| Crystal | Symmetry | System | experiment | Functional | Remark | Result |
|---|---|---|---|---|---|---|
| AuIO$_{2}$Sr$_{2}$ | R$\bar{3}$m, No. 166 | on the lattice of Ba2AuO2I | - | MACE-MPA-0 (machine-learned potential) | - | Hill-averaged shear modulus G$_{H}$ 8.74 GPa; Hill Young's modulus E$_{H}$ 22.91 GPa; stiffness matrix element C11 38.65 GPa; stiffness matrix element C12 12.10 GPa; stiffness matrix element C13 8.15 GPa; stiffness matrix element C33 47.37 GPa |
| Nb$_{2}$Si$_{3}$Zr$_{2}$ | C2/m, No. 12 | - | - | r²SCAN | - | atomic volume 18.0 Å³ per atom |
| PdPt$_{3}$Se$_{8}$ | R$\bar{3}$, No. 148 | +2.4% biaxial strain in the (0001) plane, other dimensions held | - | r²SCAN+SOC | - | calculated band-gap energy 0.00 eV |
| Ag$_{2}$Ga$_{2}$La$_{3}$NiSn | Cm, No. 8 | - | - | r²SCAN | - | formation energy per atom -0.52 eV/atom |
| AlNi$_{12}$Si$_{3}$ | P4/mmm, No. 123 | +4.5% uniaxial strain along [001] | - | AM05 | - | DOS within ~0.4 eV of E$_{F}$ 0.855 states/eV per atom |
| C$_{9}$H$_{4}$ClN$_{3}$S$_{2}$ | P2$_{1}$/c, No. 14 | - | - | PBEsol0 | - | calculated band-gap energy 2.99 eV |
| C26H26S2 | P-1 | - | - | rVV10 | doubtful | average electron effective mass 3.28 mₑ |
| Co$_{4}$Mo$_{2}$NbTa | P$\bar{4}$m2, No. 115 | - | - | OFR2 | doubtful: it includes the strain energy of another functional's geometry | formation energy per atom 0.18 eV/atom |
| cyclododecasulfur (sulphur) | - | - | S (Fddd): band gap 2.5 eV | HSE12 | - | calculated band-gap energy 3.55 eV |
| BiIn$_{5}$S$_{9}$ | Cm, No. 8 | - | - | r²SCAN+D3(BJ) | - | crystal density 5.112 g cm⁻³; average nearest-neighbor distance 2.556 Å; unit cell dimension a 6.739 Å; b lattice parameter 11.43 Å; lattice parameter c 9.302 Å; conventional unit-cell parameter β 103.6 deg |
| AgNbN2 | R-3m, #166 | - | - | TM | - | calculated direct band gap 0.910 eV |
| Ba$_{3}$O$_{6}$Ru | C2/m, No. 12 | - | - | PBEsol+DMFT | - | maximum dynamically screened moment of a d shell in the paramagnetic state 1.488 μ_B; largest instantaneous d-shell moment m$_{inst}$ 2.126 μ_B |